According to r²SCAN+rVV10, the reaction Hf(NMe2)4 → HfC8H24N4(H)* (in which the surface's O-H bond parts, with what it took from the surface in brackets; Hf(NMe2)4 = tetrakis(dimethylamido)hafnium) at a full inhibitor layer of butyl(dimethylamino)dimethylsilane (bound by SiMe2(nBu)(NMe2) + H* → SiC6H15* + C2H7N; 2.5 per nm²) on amorphous HfO2 with 6.7 OH/nm² (surface cell area 1.19 nm²) (remark: one patch of a glass that a learned potential made) has a Bader charge on the reacting O atom in the transition state of -1.32 e, a Bader charge on the reacting H atom in the transition state of 0.56 e and a Bader charge on the reacting N atom in the transition state of -1.20 e.